Simulation summary

PtAu (P-6m2), +1.5% biaxial strain in the (0001) plane by r2SCAN => volume per atom 16.6 Å^3/atom